{"compound": "gaseous IrBr(CO)3", "system": "name: bromotricarbonyliridium", "method": "ωB97X-D3(BJ)", "maximum C–Ir–C valence angle [degrees]": 175}